Computed values

- Sn$_3$InNi$_2$ (P4$_2$/mcm, No. 132): r2SCAN+rVV10 density of states within about 0.4 eV of the Fermi level 0.331 states/eV per atom
- AlAuCa (Pnma, No. 62), neutral Au self-interstitial (Au$_{\mathrm{i}}$), 24-atom cell: r2SCAN density of states within about 0.4 eV of the Fermi level 0.413 states/eV per atom
- La2Au3Zn4Ga (P-4m2): r2SCAN density of states within about 0.4 eV of the Fermi level 0.588 states/eV per atom
- Ni$_{12}$Zr$_2$Si$_7$ (P-3, No. 147): rVV10 density of states within about 0.4 eV of the Fermi level 0.538 states/eV per atom
- A15 V$_3$Ge, Re atom occupying a vanadium lattice site (Re$_{\mathrm{V}}$), 1 in 24: r2SCAN density of states within about 0.4 eV of the Fermi level 1.098 states/eV per atom
- Ir2Rh (I41/amd): optB88-vdW density of states within about 0.4 eV of the Fermi level 1.062 states/eV per atom
- PdNiY$_2$Si (Cm, No. 8): MS-B86bl density of states within about 0.4 eV of the Fermi level 0.645 states/eV per atom
- NbTiHfSi$_6$ (Cm, No. 8), neutral Si vacancy (VSi) (next to 4 Hf, 4 Si and 1 Ti), 36-atom cell: PBEsol density of states within about 0.4 eV of the Fermi level 0.611 states/eV per atom
- AuB (Fmmm, No. 69): PBEsol density of states within about 0.4 eV of the Fermi level 0.257 states/eV per atom
- Mg3Hf2TaN6 (C2/m): r2SCAN+rVV10 density of states within about 0.4 eV of the Fermi level 0.157 states/eV per atom
- Sn$_2$In$_3$Au$_4$Sb (P3m1, No. 156), neutral Sn on the Au site (SnAu) (next to 1 Au, 1 In and 6 Sn), 30-atom cell: r2SCAN density of states within about 0.4 eV of the Fermi level 0.365 states/eV per atom
- ordered Sn$_{0.5}$Si$_{1.5}$GeC (P3m1, No. 156): r2SCAN+SOC density of states within about 0.4 eV of the Fermi level 0.095 states/eV per atom